compound  space group  case  method  remark  result
chalcopyrite cadmium silicon arsenide  -  Rh(Cd) center, substituted fraction x = 1/8  DFT (PBEsol)  -  computed gap between filled and empty levels 0.000 eV
Hf4ZrS10  P-3m1  neutral Zr interstitial, 60-atom cell  DFT (PBEsol)  -  computed gap between filled and empty levels 0.000 eV
perovskite gadolinium chromite  -  N(O) center (4-fold site), substituted fraction x = 1/24  DFT (r2SCAN)  not the ground state  computed gap between filled and empty levels 0.611 eV
bismuth selenoiodide  P21/m  Te(I) center, substituted fraction x = 1/8  HSE06+D3(BJ)  -  computed gap between filled and empty levels 0.000 eV
In3Ga3As4Sb2  Pm  neutral As vacancy (site 3 of 4), 24-atom cell  optB88-vdW  -  computed gap between filled and empty levels 0.000 eV
MgVO3  Cmcm  -  HISS  -  computed gap between filled and empty levels 5.417 eV; largest spin moment on one atom 0.782 μB
Ba2NiTe4O10Cl2  P-1  neutral Vac(Te) center (3-fold site), 38-atom supercell  DSH  -  computed gap between filled and empty levels 1.824 eV; net spin moment of the cell 2 μB; largest spin moment on one atom 1.518 μB
PbCdSn2S4  Pm  neutral S vacancy (next to 4 Pb and 2 Sn), 32-atom cell  r2SCAN+rVV10  -  computed gap between filled and empty levels 0.043 eV
AgHg2GaTe4  I-42m  -  EV93  -  computed gap between filled and empty levels 0.188 eV
Ba2In2O5  P4/mmm  Ge substituting for In, 25% Ge  DFT (r2SCAN)  -  computed gap between filled and empty levels 0.000 eV
CdAs2  I4122  Pb substituting for As, 1 in 16  hybrid DFT (HSE06)  doubtful: a hybrid seldom loses a moment, so this one has probably kept a false state from its start  computed gap between filled and empty levels 0.000 eV; net spin moment of the cell 0.000 μB; largest spin moment on one atom 0.000 μB
Si2GeSn  P-3m1  Bi substituting for Ge, 1 in 8  DFT (LDA)  -  computed gap between filled and empty levels 0.000 eV